Simulation summary

Calculations on AlBP2 [R3m] with DFT-PBEsol yield a shear modulus (Hill average) of 66.25 GPa, a Young's modulus (Hill average) of 165.4 GPa, an elastic constant C11 of 198.7 GPa, an elastic constant C12 of 49.93 GPa and an elastic constant C13 of 54.76 GPa.
With ωB97X, we obtain for C12H4I4Se2S4 [P-1] (at 4 GPa) a computed smallest direct gap of 3.675 eV.